Calculated properties

An iron-on-silicon substitution (FeSi) in beta-N4Si3 (charge +1, spin 5/2, about Cs symmetry, nucleus: N with 2 Si at 1.76 Å and 1 Fe at 2.00 Å, 2.0 Å from the atom with the most spin) was studied in DD-PBE0 on HSE06 geometries (remark: a state with opposed spins is lower; not HSE06's ground state), where its ¹⁴N isotropic hyperfine coupling constant equals 11.5 MHz, its b(¹⁴N) in A∥ = a + 2b equals 6.27 MHz, its e²Qq/h (¹⁴N) equals 3.72 MHz and its Voronoi atomic spin population ρ equals 0.827 electrons.